Calculated properties

At the r2SCAN level, the (100) surface of Ni5Ga2Si (I4/mmm) (3.6 Å film) shows a mean NN distance of 2.337 angstrom, a distance between the top and bottom atomic planes of the slab of 2.359 angstrom and a separation of the closest pair of atoms of 2.250 angstrom. At the vdW-DF2 level, Ba$_{5}$Sr$_{4}$Ca$_{4}$ (P$\bar{1}$) shows a density of states within about 0.4 eV of the Fermi energy of 1.227 states/eV per atom. At the PBEsol level, Pt6Cu5Al (Cmmm) shows a formation energy of -0.3 eV atom⁻¹. At the r2SCAN level, the (100) face of Rh$_{2}$AgGa$_{2}$ (P4/mbm) (10.6 Å thick layer) shows a work function of 4.5 eV. According to HISS, the (010) face of MgPb$_{2}$SSe$_{2}$ (Imm2) (8.8 Å thick layer) has a calculated minimum vertical band gap of 1.788 eV. According to PBE0, a substitutional calcium impurity at the strontium site (Ca$_\text{Sr}$) in Ba$_{2}$SrTeO$_{6}$ (R$\bar{3}$) (1/4 substitution) has a calculated width of the largest electronic gap close to E$_{F}$ of 5.989 eV and a calculated HOMO-LUMO gap of 5.989 eV. At the PET-OMat-S (machine-learned potential) level, Ca$_{2}$ZnCu$_{11}$Ge$_{4}$ (I4/mmm) shows a Voigt–Reuss–Hill shear modulus of 36.46 GPa, an aggregate Young's modulus Y (VRH) of 96.68 GPa, a maximum zone-centre phonon frequency ω$_{max}$ of the modelled cell of 268.7 cm⁻¹, an enthalpy of mixing ΔH$_{mix}$ from the P4/mmm end members CaCu$_{6}$Ge$_{2}$ and CaZn$_{6}$Ge$_{2}$ of -22.26 meV/atom and a ν$_{H}$ of 0.326. At the r2SCAN level, a neutral silicon-site vacancy (V$_\text{Si}$) in SrCoSi (P4/nmm) (supercell size: 24 atoms) shows a density of states within about 0.4 eV of the Fermi energy of 0.673 states/eV per atom. At the LDA level, a substitutional gold impurity at the germanium site (Au$_\text{Ge}$) in Ge$_{2}$As$_{2}$Te$_{5}$ (P$\bar{3}$m1) (1/8 substitution) (remark: doubtful: it includes the strain energy of another functional's geometry) shows a substitution energy E$_{sub}$ of 0.1 eV. According to HSE06, the (010) surface of SnBiSe3 (P21/m) (8.1 Å film) (remark: doubtful: it includes the strain energy of another functional's geometry) has a surface energy of 0.1 J/m^2. At the r2SCAN+SOC level, a substitutional scandium impurity at the niobium site (Sc$_\text{Nb}$) in TaNb$_{2}$C$_{2}$ (R$\bar{3}$m) (1/14 substitution) shows a density of states within about 0.4 eV of the Fermi energy of 0.335 states/eV per atom. At the HSE06+D3(BJ) level, a two-dimensional structure of BaBi$_{2}$F$_{12}$ (P$\bar{1}$) (1L) (remark: doubtful: it includes the strain energy of another functional's geometry) shows a formation energy of -2.3 eV atom⁻¹. According to LAK, SrMg2N2 (P4mm) has a calculated width of the largest electronic gap close to E$_{F}$ of 1.782 eV and a calculated HOMO-LUMO gap of 1.782 eV. At the SOGGA level, the (001) face of PtSbSe (P2$_{1}$3) (6.3 Å thick layer) (remark: doubtful: it includes the strain energy of another functional's geometry) shows a surface energy of 0.7 J/m^2. At the LDA level, the (101) face of Zr$_{2}$Ir (I4/mcm) (8.5 Å thick layer) shows a density of states within about 0.2 eV of the Fermi energy of 1.096 states/eV per atom. At the PBEsol level, a (110) film of CaYPt2 (about 10 Å thick (on the ordered crystal's own axes), with Sc for the outermost Ca) shows a work function of 3.6 eV.